Calculated properties

Calculations on Sr2CoRuO6 [C2/m] with r2SCAN+U yield a rms displacement along one axis at 298 K (Sr) of 0.083 Å, a rms displacement along one axis at 298 K (Co) of 0.064 Å, a rms displacement along one axis at 298 K (Ru) of 0.053 Å and a rms displacement along one axis at 298 K (O) of 0.091 Å.

Calculations on InAl2P3 [Cc] with DFT (r2SCAN) yield a rms displacement along one axis at 298 K (In) of 0.093 Å, a rms displacement along one axis at 298 K (Al) of 0.087 Å and a rms displacement along one axis at 298 K (P) of 0.084 Å.

Calculations on Ba2CoB6O12 [R-3] with r2SCAN+U yield a rms displacement along one axis at 298 K (Ba) of 0.092 Å, a rms displacement along one axis at 298 K (Co) of 0.084 Å, a rms displacement along one axis at 298 K (B) of 0.090 Å and a rms displacement along one axis at 298 K (O) of 0.105 Å.

With DFT (r2SCAN), we obtain for RbReO4 [I41/a] a rms displacement along one axis at 298 K (Rb) of 0.150 Å, a rms displacement along one axis at 298 K (Re) of 0.135 Å and a rms displacement along one axis at 298 K (O) of 0.172 Å.

Calculations on YBiO4 [P21/c] with DFT (r2SCAN) yield a rms displacement along one axis at 298 K (Y) of 0.071 Å, a rms displacement along one axis at 298 K (Bi) of 0.060 Å and a rms displacement along one axis at 298 K (O) of 0.087 Å.

Calculations on GeSb [C2/m] with r2SCAN+rVV10 yield a rms displacement along one axis at 298 K (Ge) of 0.114 Å and a rms displacement along one axis at 298 K (Sb) of 0.115 Å.

Calculations on Ag2PdRuF8 [P-1] with DFT (r2SCAN) yield a rms displacement along one axis at 298 K (Ag) of 0.156 Å, a rms displacement along one axis at 298 K (Pd) of 0.133 Å, a rms displacement along one axis at 298 K (Ru) of 0.114 Å and a rms displacement along one axis at 298 K (F) of 0.176 Å.

Calculations on Sr2LaCu2GaO7 [Ima2] with DFT (r2SCAN) yield a rms displacement along one axis at 298 K (Sr) of 0.088 Å, a rms displacement along one axis at 298 K (La) of 0.067 Å, a rms displacement along one axis at 298 K (Cu) of 0.072 Å, a rms displacement along one axis at 298 K (Ga) of 0.073 Å and a rms displacement along one axis at 298 K (O) of 0.091 Å.